DFT results

Task: estimate the HSE06 hybrid DFT result for BaMnCoP2 [I-4m2].
Answer: DOS within ~0.2 eV of E_F 0.349 states/eV per atom

Task: estimate the WC result for a (100)-oriented slab of Y3Sc7 (t_film ≈ 8 Å, surface ∥ parent {110}_cubic, outermost Sc → Hf).
Answer: DOS within ~0.2 eV of E_F 1.712 states/eV per atom

Task: estimate the HSE06 hybrid DFT result for the Ti2MoAl(110) surface [P4/mmm, no. 123] (slab thickness = 9.1 Å).
Answer: DOS within ~0.2 eV of E_F 0.695 states/eV per atom

Task: estimate the HISS result for the (100) surface of SrPd2InSi [P4/nmm] (4.3 Å film) (remark: doubtful).
Answer: DOS within ~0.2 eV of E_F 0.280 states/eV per atom

Q: What does AM05 give for a (11-20)-oriented slab of HgSnBi2 (t_film ≈ 9 Å, surface ∥ parent {110}_cubic, outermost Hg → Mg) (remark: doubtful)?
A: The DOS within ~0.2 eV of E_F is 0.551 states/eV per atom.

Task: estimate the OFR2 result for CdBiSb [P3m1].
Answer: DOS within ~0.2 eV of E_F 0.454 states/eV per atom

Task: estimate the DFT (PBEsol) result for the CaMgZn2Al(100) surface [I-4m2, no. 119] (slab thickness = 10.5 Å).
Answer: DOS within ~0.2 eV of E_F 0.571 states/eV per atom

Task: estimate the DFT (PBEsol) result for the Nb2VAu2(001) surface [I4/mmm, no. 139] (slab thickness = 15.2 Å).
Answer: DOS within ~0.2 eV of E_F 0.818 states/eV per atom

Q: What does HLE17 give for the PdTeSe(010) surface [P21/m, no. 11] (slab thickness = 11.7 Å)?
A: The DOS within ~0.2 eV of E_F is 0.510 states/eV per atom.

Task: estimate the DFT-LDA result for the IrCu(100) surface [C2/m, no. 12] (slab thickness = 10.7 Å).
Answer: DOS within ~0.2 eV of E_F 1.253 states/eV per atom

Task: estimate the r2SCAN+SOC result for the SrMgZn2Ge2(11-20) surface [P-3m1, no. 164] (slab thickness = 6.4 Å).
Answer: DOS within ~0.2 eV of E_F 0.521 states/eV per atom

Q: What does optB88-vdW give for the ScSbTe(010) surface [Pnma, no. 62] (slab thickness = 4.0 Å)?
A: The DOS within ~0.2 eV of E_F is 1.018 states/eV per atom.